Simulation summary

DFT-PBEsol gives a (110) film of Sc3GaO (about 13 Å thick (on the ordered crystal's own axes), with In for the outermost Sc) a mean distance to the nearest neighbour of 2.333 Å, a height between the outermost atoms of 12.22 Å and a distance from a replaced site to the nearest atom of the rest of the film of 2.696 Å.
MACE-MPA-0 (machine-learned potential) predicts that PuOs2Si2 (I4/mmm) has an energy of formation of -0.6 eV per atom.
PBEsol+DMFT gives NbRu2Al (Fm-3m) a largest lasting moment of a d shell in the paramagnet of 0.000 μB and a largest instantaneous moment of a d shell of 1.650 μB.
BEEF-vdW predicts that the (0001) surface of TiCo3 (R-3m) (12.3 Å film) (remark: doubtful) has a net moment of 0.7 μB per atom.